At the r2SCAN level, K$_2$LaIO$_6$ [P6$_3$/mmc] shows a volume of 15.5 Å³ per atom. According to HSE06, PdHfS$_2$ [Pnma] has a calculated least direct gap of 1.61 eV and a calculated band gap with spin-orbit coupling of 1.38 eV.